DFT results

Hf$_2$ZrGeO$_8$ in I-42m by HSE06 => calculated min. direct gap 6.11 eV
Fe$_{11}$Ga$_{13}$O$_{32}$ in P-1 by r2SCAN+U => G-modulus 78 GPa, E 207 GPa
LiYRuH$_6$ in F-43m by r2SCAN => mean atomic volume 8.9 A^3/atom
titanium sesquioxide in Fddd, non-spin-polarized by r2SCAN => formation energy -3.13 eV atom⁻¹ [measured: Ti2O3 (R-3c): formation enthalpy = -1521.6 kJ/mol (298 K)]
Ta$_2$O$_3$(TeO$_3$)$_2$ in P2$_1$/c by G0W0 from HSE06 => min. E$_g$^dir (G0W0, HSE06 start) 5.61 eV, E$_g$^dir − E$_g$ (HSE06+G0W0) 0.00 eV
K6MnTe4 in P63mc by r2SCAN => formation energy -1.18 eV atom⁻¹
Ba4Mg(CN2)4F2 in I-4 by r2SCAN => G-modulus 9 GPa, E 26 GPa
MnFeB$_3$ in Cmcm by r2SCAN => G-modulus 171 GPa, E 409 GPa
germanium ditelluride in I-42d by r2SCAN+rVV10 => formation energy -0.02 eV atom⁻¹
ZrIrSi in Pnma by isotropic Eliashberg theory in r2SCAN => T$_c$ (iso. Eliashberg, r2SCAN) 4.6 K [measured: superconducting temperature = 2.04 K (C37 (Co2Si type))]
TlSe-type In$_{0.5}$Ga$_{0.5}$Te by r2SCAN => calculated min. direct gap 0.06 eV
BaCeAu4Ge4 in P4/mmm by r2SCAN => mean atomic volume 21.7 A^3/atom